Simulation summary

According to r2SCAN+rVV10, Zr3IBr7 (space group P3m1) has a magnitude of the Zr spin magnetic moment with spin-orbit coupling of 0.37 μ_B and a total spin moment (SOC included) of 2.00 μB per formula unit.

At the r2SCAN+rVV10 level, NpBr4 (space group C2/m) shows a magnitude of the Np spin magnetic moment with spin-orbit coupling of 2.78 μ_B and a total spin moment (SOC included) of 2.88 μB per formula unit.

At the r2SCAN+rVV10 level, MnPdTe2 (space group R3m) shows a magnitude of the Mn spin magnetic moment with spin-orbit coupling of 4.00 μ_B and a total spin moment (SOC included) of 3.78 μB per formula unit.

At the r2SCAN+rVV10 level, Ag2IrF8 (space group C2/m) shows a magnitude of the Ag spin magnetic moment with spin-orbit coupling of 0.02 μ_B, a magnitude of the Ir spin magnetic moment with spin-orbit coupling of 0.67 μ_B, a magnitude of the F spin magnetic moment with spin-orbit coupling of 0.06 μ_B and a total spin moment (SOC included) of 1.53 μB per formula unit.

At the r2SCAN level, Bi2NiO6 (space group P42/mnm) shows a magnitude of the Ni spin magnetic moment with spin-orbit coupling of 1.58 μ_B.

At the r2SCAN+U+rVV10 level, SnVI4 (space group C2/m) shows a magnitude of the V spin magnetic moment with spin-orbit coupling of 2.72 μ_B and a total spin moment (SOC included) of 3.00 μB per formula unit.

At the r2SCAN+rVV10 level, SrPu3Br8 (space group R-3m) shows a magnitude of the Pu spin magnetic moment with spin-orbit coupling of 5.33 μ_B and a total spin moment (SOC included) of 17.59 μB per formula unit.

At the r2SCAN+rVV10 level, CdNpCl6 (space group C2/m) shows a magnitude of the Np spin magnetic moment with spin-orbit coupling of 2.71 μ_B.

At the r2SCAN level, Heusler Pd2MnSn shows a magnitude of the Mn spin magnetic moment with spin-orbit coupling of 4.20 μ_B and a total spin moment (SOC included) of 4.36 μB per formula unit.

At the r2SCAN+rVV10 level, Gd3NpO4Br4 (space group Amm2) shows a magnitude of the Gd spin magnetic moment with spin-orbit coupling of 6.81 μ_B and a magnitude of the Np spin magnetic moment with spin-orbit coupling of 3.18 μ_B.

At the r2SCAN level, Ca3CoIrO6 (space group R-3c) shows a magnitude of the Co spin magnetic moment with spin-orbit coupling of 2.62 μ_B.

According to r2SCAN, GaCrSnO6 (space group P42nm) has a magnitude of the Cr spin magnetic moment with spin-orbit coupling of 1.02 μ_B.

According to r2SCAN+U+rVV10, MnSn2F6 (space group P-3m1) has a magnitude of the Mn spin magnetic moment with spin-orbit coupling of 4.28 μ_B and a total spin moment (SOC included) of 5.00 μB per formula unit.

According to r2SCAN, L10 CoPt has a magnitude of the Co spin magnetic moment with spin-orbit coupling of 2.19 μ_B, a magnitude of the Pt spin magnetic moment with spin-orbit coupling of 0.39 μ_B and a total spin moment (SOC included) of 2.44 μB per formula unit.

At the r2SCAN+rVV10 level, KUBr6 (space group Cc) shows a magnitude of the U spin magnetic moment with spin-orbit coupling of 1.09 μ_B.

At the r2SCAN+rVV10 level, BiCrS3 (space group P21/m) shows a magnitude of the Cr spin magnetic moment with spin-orbit coupling of 2.83 μ_B and a total spin moment (SOC included) of 2.99 μB per formula unit.

According to r2SCAN+rVV10, PaHfSe4 (space group C2/m) has a magnitude of the Pa spin magnetic moment with spin-orbit coupling of 0.80 μ_B.

At the r2SCAN+rVV10 level, PuSBr (space group Pmmn) shows a magnitude of the Pu spin magnetic moment with spin-orbit coupling of 4.57 μ_B.

At the r2SCAN+rVV10 level, Gd(OH)2I (space group P21/m) shows a magnitude of the Gd spin magnetic moment with spin-orbit coupling of 6.86 μ_B.

At the r2SCAN level, Bi2NiGaO6 (space group R3) shows a magnitude of the Ni spin magnetic moment with spin-orbit coupling of 1.65 μ_B.

According to r2SCAN, Mn4Sb3As (space group P-6m2) has a magnitude of the Mn spin magnetic moment with spin-orbit coupling of 3.87 μ_B, a magnitude of the Sb spin magnetic moment with spin-orbit coupling of 0.17 μ_B, a magnitude of the As spin magnetic moment with spin-orbit coupling of 0.17 μ_B and a total spin moment (SOC included) of 14.99 μB per formula unit.

At the r2SCAN+U+rVV10 level, V2Te2O7F2 (space group P-1) shows a magnitude of the V spin magnetic moment with spin-orbit coupling of 0.72 μ_B and a total spin moment (SOC included) of 2.00 μB per formula unit.

At the r2SCAN level, Sr6FeIr2O12 (space group C2/m) shows a magnitude of the Fe spin magnetic moment with spin-orbit coupling of 3.80 μ_B, a magnitude of the Ir spin magnetic moment with spin-orbit coupling of 0.62 μ_B and a total spin moment (SOC included) of 7.55 μB per formula unit.

According to r2SCAN+U, U2O2Cl5 (space group Cmmm) has a magnitude of the U spin magnetic moment with spin-orbit coupling of 1.19 μ_B.